compound	space group	system	functional	theoretical E_gap [eV]
KCdSb (100) surface	P4/nmm, tetragonal	14.4 Å film	DFT-PBEsol	0.39